Calculated properties

- Y4Ag3Al (No. 123): r2SCAN unscreened Drude plasma frequency ħω_p 3.71 eV, minimum principal-axis bare plasma energy ħω_p,min 3.16 eV, lowest plasmon energy 11.65 eV, −ε′/ε″ (633 nm) 0.27, solar absorptance at zero transmittance 43 %, luminous transmittance T_lum for a 10 nm thin film 36 %
- Sr2Au17 (No. 166): r2SCAN unscreened Drude plasma frequency ħω_p 4.18 eV, minimum principal-axis bare plasma energy ħω_p,min 3.52 eV, −ε′/ε″ (633 nm) 1.2, solar absorptance at zero transmittance 30 %, luminous transmittance T_lum for a 10 nm thin film 43 %, spectral width of the indefinite-permittivity range 0.00 eV